DFT results

Formula	Space group	System	Functional	Remark	Result
Ga2TaNbO8	P2	-	SG4	-	calculated band gap 3.29 eV
SmTl	Pm-3m	neutral Sm vacancy, 32-atom cell, Sm-rich	r2SCAN	doubtful: the cell isn't fully relaxed	E_f 3.66 eV
Ir1 Sc1 Y1	No. 62	(001)-oriented surface, film thickness 8.6 Å	vdW-DF-C09	-	mean density of states in a window of roughly ±0.2 eV centred on E_F 0.915 states/eV per atom
Br1 C2 Cs1 N2 Ni1	No. 139	neutral C on the N site, 28-atom supercell, elemental reference states	HSE06	-	E_f 4.17 eV
AgTeF6	Fm-3m	(110) surface, 9.1 Å film	HSE06	doubtful: it includes the strain energy of another functional's geometry	surface energy 0.13 J m-2
F5 Rb2 Ti1	No. 123	Ti-site Sn, 1 in every 4 substituted	PBEsol	-	mean density of states in a window of roughly ±0.4 eV centred on E_F 0.246 states/eV per atom; spin polarisation near the Fermi level 93.61 %; total spin moment per cell 2 Bohr magnetons; maximum spin magnetic moment on a single atom 0.569 Bohr magnetons
Hf1 Pt1 Si1	No. 62	Hf-site Zr, 1 in every 8 substituted	r²SCAN+D3(BJ)+SOC	doubtful: it includes the strain energy of another functional's geometry	substitutional energy -0.24 eV
Cu2 Pd3	No. 123	(110)-oriented surface, film thickness 7.7 Å	EAM (force field)	-	surface energy 1.62 J m-2
Ag2 In1 Mg8	No. 44	(010)-oriented surface, film thickness 7.1 Å	r2SCAN	-	work function 3.64 eV
Ge7 Si4 Sn5	No. 156	Sn-site Pb (next to 3 Si and 1 Sn), 1 in every 15 substituted	MS-B86bl	-	calculated energy separation between the highest filled and lowest empty states 0.000 eV
C1 La1 Sc1	No. 59	La-site Sr, 1 in every 12 substituted	r²SCAN+D3(BJ)-ATM	-	mean density of states in a window of roughly ±0.4 eV centred on E_F 0.770 states/eV per atom
Hf2 Rh3 Zr3	No. 71	(100)-oriented surface, film thickness 5.1 Å	PBEsol	-	calculated band gap 0.00 eV
zircon-type ZrSiO₄	-	Zr-site Mo, 1 in every 6 substituted	PBEsol	-	substitutional energy 7.46 eV
Pt6 Sn1 Zr1	No. 123	Sn-site Sb, 1 in every 4 substituted	N12	doubtful: it includes the strain energy of another functional's geometry	substitutional energy 0.91 eV
B4 Nb1 V3	No. 8	-	r²SCAN-L	doubtful: it includes the strain energy of another functional's geometry	ΔE_mix vs. Cmcm NbB and Cmcm VB 50.24 meV/atom
Sc8C3Se3O	R-3m	neutral Sc interstitial, 30-atom cell	r2SCAN	-	mean density of states in a window of roughly ±0.4 eV centred on E_F 0.389 states/eV per atom
orthorhombic KCNS	-	(010)-oriented surface, film thickness 9.9 Å	r2SCAN	-	electron affinity χ 1.48 eV
Bi1 Ti2	No. 139	(100)-oriented surface, film thickness 10.2 Å	r²SCAN+SOC	-	mean density of states in a window of roughly ±0.2 eV centred on E_F 1.383 states/eV per atom
Au1 Cu6 Mn1	No. 187	neutral Cu vacancy (site 1 of 2), 24-atom supercell, elemental reference states	r²SCAN+rVV10	not the ground state	E_f 1.00 eV
Hg1 K1 Se1	-	(001)-oriented slab, about 7 Å thick, orientation given in the ordered crystal's axes, with cesium in place of the outermost potassium	HSE06@PBE	-	calculated band gap 1.59 eV
Co3 Fe4 Ni1	No. 47	neutral Co on the Ni site, 32 atoms per supercell	r²SCAN+rVV10	-	mean density of states in a window of roughly ±0.4 eV centred on E_F 0.610 states/eV per atom; spin polarisation near the Fermi level -56.03 %; total spin moment per cell 74.24 Bohr magnetons; maximum spin magnetic moment on a single atom 3.107 Bohr magnetons
Al1 Au2 Ga3 Mn2 Rh4 Ti4	No. 42	-	r²SCAN+rVV10	-	mean density of states in a window of roughly ±0.4 eV centred on E_F 0.386 states/eV per atom; ΔE_mix vs. P4̄m2 Ti₂MnRh₂AuGa₂ and P4̄m2 Ti₂MnRh₂AuAl₂ -0.410 meV/atom
In1 S1 Sc2	No. 160	-	r2SCAN	-	unit-cell parameter a 3.551 angstrom; cell parameter along the c axis 23.06 angstrom; mass density 4.683 g/cc; mean distance to the closest neighbouring atom 2.678 angstrom; min. internuclear distance 2.521 angstrom
F12 Ni1 V2	No. 2	2D sheet, layer count 2	r2SCAN	-	ionisation energy 8.43 eV
Al4 Ba1 S7	No. 31	S-site P (site 3 of 4), 1 in every 14 substituted	r²SCAN+rVV10	-	total spin moment per cell 1 Bohr magnetons; maximum spin magnetic moment on a single atom 0.424 Bohr magnetons
Au3 Bi1 Sr2	No. 69	-	HSE03	-	mean density of states in a window of roughly ±0.4 eV centred on E_F 0.259 states/eV per atom
Cd3 S1 Se2 Te1 Zn1	No. 38	-	PBEsol	-	v_t (polycrystal) 1.748 km s⁻¹; Debye characteristic temperature from elastic data 195.1 K
Bi2 Ca3 Pd4	No. 12	(110)-oriented surface, film thickness 8.4 Å	r2SCAN	-	mean distance to the closest neighbouring atom 2.796 angstrom; distance between the top and bottom atomic planes of the slab 7.089 angstrom; min. internuclear distance 2.699 angstrom
C8 Ta5 Ti3	No. 21	neutral Ti on the Ta site (site 2 of 4), 32 atoms per supercell	HSE06	-	mean density of states in a window of roughly ±0.4 eV centred on E_F 0.237 states/eV per atom
chalcopyrite MgGeP₂	-	Mg-site Pd, 1 in every 8 substituted	optB88-vdW	doubtful: it includes the strain energy of another functional's geometry	substitutional energy 1.57 eV
Pd1 Ta1	No. 129	(100)-oriented surface, film thickness 4.9 Å	HSE06	doubtful: it includes the strain energy of another functional's geometry	surface energy 2.65 J m-2
O8 Ti3 Zr1	No. 8	-	HSE06	-	cell volume per atom 12.5 Å^3/atom